Calculated properties

We ran HSE06 on an ordered LaP0.5As0.5(11-20) slab in R-3m, #166 (4.3 Å film) and found that its calculated E_gap is 1.58 eV.
When AgAuS4SnSr in C2, #5 is calculated with PET-OMat-S+D3(BJ) (machine-learned potential), the shear sound speed (polycrystalline) is 1.415 km/s and the Debye temperature derived from elastic moduli is 164.7 K.
We ran SOGGA on an Ag2Ca8Rh(1 0 0) slab in C2/m, #12 (8.7 Å film) and found that its work function Φ is 2.76 eV.
When Sc6SnZn5 in Cmmm, #65 is calculated with HSE06, the electronic density of states near the Fermi level (within about 0.4 eV) is 0.492 states/eV per atom.
When ordered BeHg0.5Zn0.5S2 in Cm, #8 is calculated with r2SCAN, the average electron effective mass is 0.24 m0.
When the (010) surface of Tl5BiTe4 in C2/m (9.0 Å film) is calculated with PBEsol, the calculated direct band gap is 0.612 eV.
We ran r2SCAN on a neutral In-on-La antisite defect (InLa) in InLa2Pt3Zn4 in P-4m2, #115 (30-atom cell) and found that its electronic density of states near the Fermi level (within about 0.4 eV) is 0.478 states/eV per atom.
When a Cu3Ga3Rh(0001) slab in P6_3/m, #176 (6.2 Å film) is calculated with HISS (remark: doubtful), the electronic density of states near the Fermi level (within about 0.2 eV) is 0.254 states/eV per atom.
When a neutral Bi-on-Sc antisite defect (BiSc) (4-fold site) in BiS2Sc4 in P2_1/m, #11 (28-atom cell) is calculated with PBEsol, the electronic density of states near the Fermi level (within about 0.4 eV) is 0.584 states/eV per atom.
When an As-on-O substitution (AsO) (site 2 of 2) in Nb4O5 in P4_2/nmc, #137 (1 in 20) is calculated with BEEF-vdW (remark: doubtful: it includes the strain energy of another functional's geometry), the substitutional energy is 6.85 eV.
We ran BEEF-vdW on a CuIn6Sb2(10-10) slab in P-62m, #189 (6.8 Å film) and found that its work function Φ is 4.33 eV.
We ran r2SCAN+D3(BJ) on a 2D sheet of Se8SnTi2Zr in P2/m, #10 (2 layers) and found that its mean NN distance is 2.580 angstrom, its thickness between the outermost atoms is 9.283 angstrom and its mean interlayer distance is 6.137 angstrom.